First-principles data

## rhombohedral LaBaTe2 in R-3m
DFT (PBEsol) results
elastic constant C13: 37.31 GPa
elastic constant C33: 64.14 GPa
elastic constant C44: 39.77 GPa
Poisson's ratio (Hill average): 0.280
longitudinal speed of sound in a polycrystal: 3.548 km/s
transverse speed of sound in a polycrystal: 1.960 km/s

## rhombohedral NiBaGe2 in R-3m
DFT (PBEsol) results
elastic constant C13: 44.30 GPa
elastic constant C33: 105.0 GPa
elastic constant C44: 47.88 GPa
Poisson's ratio (Hill average): 0.280
longitudinal speed of sound in a polycrystal: 4.311 km/s
transverse speed of sound in a polycrystal: 2.383 km/s

## tetragonal TaCs3O4 in I-42m
DFT (PBEsol) results
elastic constant C13: 25.01 GPa
elastic constant C33: 37.04 GPa
elastic constant C44: 8.15 GPa
Poisson's ratio (Hill average): 0.386
longitudinal speed of sound in a polycrystal: 2.771 km/s
transverse speed of sound in a polycrystal: 1.195 km/s

## tetragonal Al2Sr3O6 in I4/mmm
DFT (PBEsol) results
elastic constant C13: 62.62 GPa
elastic constant C33: 236.2 GPa
elastic constant C44: 70.73 GPa
Poisson's ratio (Hill average): 0.263
longitudinal speed of sound in a polycrystal: 6.843 km/s
transverse speed of sound in a polycrystal: 3.883 km/s

## W2Fe3Si in P63/mmc
DFT (PBEsol) results
elastic constant C13: 177.3 GPa
elastic constant C33: 407.3 GPa
elastic constant C44: 127.7 GPa
largest spin moment on one atom: 1.339 μB
Poisson's ratio (Hill average): 0.291
longitudinal speed of sound in a polycrystal: 5.993 km/s

## trigonal RhNiF6 in P312
DFT (PBEsol) results
elastic constant C13: 59.94 GPa
elastic constant C33: 131.9 GPa
elastic constant C44: 61.74 GPa
largest spin moment on one atom: 1.731 μB
Poisson's ratio (Hill average): 0.263
longitudinal speed of sound in a polycrystal: 5.109 km/s

## tetragonal Li2BrI in I-42d
DFT (PBEsol) results
elastic constant C13: 16.47 GPa
elastic constant C33: 22.81 GPa
elastic constant C44: 8.08 GPa
Poisson's ratio (Hill average): 0.367
longitudinal speed of sound in a polycrystal: 2.796 km/s
transverse speed of sound in a polycrystal: 1.282 km/s

## hexagonal PtLaAs in P-6m2
DFT (PBEsol) results
elastic constant C13: 63.15 GPa
elastic constant C33: 138.3 GPa
elastic constant C44: 43.05 GPa
Poisson's ratio (Hill average): 0.327
longitudinal speed of sound in a polycrystal: 4.082 km/s
transverse speed of sound in a polycrystal: 2.071 km/s

## rhombohedral AcCsTe2 in R-3m
DFT (PBEsol) results
elastic constant C13: 17.40 GPa
elastic constant C33: 39.85 GPa
elastic constant C44: 16.07 GPa
Poisson's ratio (Hill average): 0.273
longitudinal speed of sound in a polycrystal: 2.735 km/s
transverse speed of sound in a polycrystal: 1.529 km/s

## tetragonal Ni3Pt5Fe2 in P4/mmm
DFT (PBEsol) results
elastic constant C13: 182.8 GPa
elastic constant C33: 321.0 GPa
elastic constant C44: 126.8 GPa
largest spin moment on one atom: 2.909 μB
Poisson's ratio (Hill average): 0.310
longitudinal speed of sound in a polycrystal: 4.846 km/s

## In4AlP4As in I-4m2
DFT (PBEsol) results
elastic constant C13: 53.59 GPa
elastic constant C33: 94.97 GPa
elastic constant C44: 43.19 GPa
Poisson's ratio (Hill average): 0.291
Vickers hardness (empirical estimate): 4.988 GPa
longitudinal speed of sound in a polycrystal: 4.946 km/s

## hexagonal GaFe3Ta2 in P63/mmc
DFT (PBEsol) results
elastic constant C13: 138.6 GPa
elastic constant C33: 395.2 GPa
elastic constant C44: 86.64 GPa
largest spin moment on one atom: 1.543 μB
Poisson's ratio (Hill average): 0.287
longitudinal speed of sound in a polycrystal: 5.515 km/s